Calculated properties

Within r2SCAN+rVV10 with HSE06 band edges, Fm-3m SrS(100) on Fm-3m PbSe(100) is found to have a valence band discontinuity ΔE_v (positive if higher in the film) of -1.78 eV and a conduction band discontinuity ΔE_c (positive if higher in the film) of 1.33 eV.
cubic RbAu(110) with a cubic NbN(100) overlayer was studied in r2SCAN+rVV10, where its shortest distance across the interface equals 2.88 Å and its dipole potential step across the interface equals 0.556 eV.